DFT results

| compound | space group | functional | remark | result |
|---|---|---|---|---|
| trigonal YNb3Fe8 | P3m1 | r2SCAN | - | atomic volume 14.4 Å3/atom |
| rhombohedral NiCo3S4 | R-3m | r²SCAN+rVV10 | - | ρ 5.25 g cm⁻³; E_hull (compound itself excluded from the hull) 98 meV/atom; atomization energy per atom 4.43 eV atom⁻¹; electronic DOS g(EF) 0.25 per eV per atom |
| cubic Mg2Ta2O5 | Im-3m | r2SCAN | the magnetic order is undecided | largest atomic magnetic moment 0.11 Bohr magnetons; μ0M 0.08 T; abs((N_↑ − N_↓)/(N_↑ + N_↓)) at EF 100 % |
| monoclinic Be3AlV2O8 | P21/m | r²SCAN+U | - | atomic volume 8.5 Å3/atom |